DFT results

When In4Al3P6As (R3m) is calculated with DFT (PBEsol), the calculated smallest direct gap is 1.068 eV.